DFT results

Q: What does r2SCAN on r2SCAN+rVV10 geometries give for a surface Hf atom (bonded to 5 O, and to O of the adsorbate; 1.5 Å below the adsorbate-free surface's top heavy atom) beside intact adsorbed butanal on hydroxylated monoclinic HfO2(-111), with 2.3 terminal OH and 2.3 bridging OH per nm² (coverage 0.76 per nm²) (remark: a bond of the surface opens)?
A: The Bader charge of Hf (ground state) is 2.67 e and the Bader charge of Hf (with the core hole, counting its charge) is 2.83 e.